Simulation summary

At the r2SCAN+rVV10 with HSE06 band edges level, monolayer α-In2Se3 (octahedral In down) on V(100) (remark: the sheet didn't stay whole; this method failed a lab check: a barrier's change between two contacts, against spectra) shows an n-type SBH of 0.110 eV and a p-type SBH of 1.43 eV.
According to r2SCAN+rVV10 with HSE06 band edges, a TiW (111) [bcc (111)] contact on RbHoS2 (0001), fit 2 (remark: this method failed a lab check: a barrier's change between two metals on one substrate; 4f levels left out) has an n-type SBH of 2.82 eV and a p-type SBH of 0.339 eV.
According to r2SCAN with HSE06 band edges, the Tl/AlGaAs2 (001) interface (remark: this method failed a lab check: a barrier's change between two contacts on one III–V crystal; this method failed a lab check: a barrier's change between two nitrides or other such compounds on Si or Ge) has an n-type SBH of 1.16 eV and a p-type SBH of 0.574 eV.
At the r2SCAN+rVV10 with HSE06 band edges level, a NbP (001) contact on AgInSe2 (110) (remark: this method failed a lab check: a barrier's change between two metals on one substrate) shows an n-type SBH of -0.0682 eV and a p-type SBH of 0.951 eV.
According to r2SCAN+rVV10 with HSE06 band edges, ZrSiTe/1L-SnS2 (remark: this method failed a lab check: a barrier's change between two contacts, against spectra) has an n-type SBH of 0.293 eV and a p-type SBH of 2.17 eV.
According to r2SCAN+rVV10 with HSE06 band edges, Cu (100)/1L-ZrNCl (remark: this method failed a lab check: a barrier's change between two contacts, against spectra) has an n-type SBH of 0.130 eV and a p-type SBH of 2.75 eV.
According to r2SCAN+rVV10 with HSE06 band edges, Pm-3m YMg(100) on Pm-3m BaSnO3(100) (remark: this method failed a lab check: a barrier's change between two metals on one substrate) has an n-type SBH of -0.570 eV and a p-type SBH of 3.15 eV.
At the r2SCAN+rVV10 with HSE06 band edges level, Fm-3m Pb(111) on C2/m MnPS3(001) (remark: this method failed a lab check: a barrier's change between two metals on one substrate) shows an n-type SBH of 0.509 eV and a p-type SBH of 2.48 eV.
According to r2SCAN+rVV10 with HSE06 band edges, I41/amd Sn(101) on P63/mmc K3As(0001), fit 2 (remark: this method failed a lab check: a barrier's change between two metals on one substrate) has an n-type SBH of -0.261 eV and a p-type SBH of 0.990 eV.
According to r2SCAN+rVV10 with HSE06 band edges, Fm-3m Al(100) on F-43m TaRuSb(110), fit 2 (remark: this method failed a lab check: a barrier's change between two metals on one substrate) has an n-type SBH of 0.397 eV and a p-type SBH of 0.850 eV.
At the r2SCAN+rVV10 with HSE06 band edges level, P6/mmm LaCu2(10-11) on P4mm BaTiO3(110) (remark: this method failed a lab check: a barrier's change between two metals on one substrate) shows an n-type SBH of 0.0515 eV and a p-type SBH of 3.23 eV.
According to r2SCAN+rVV10 with HSE06 band edges, rock salt-type KCl (001) covered by Cu3Au (111) has an n-type SBH of 3.09 eV.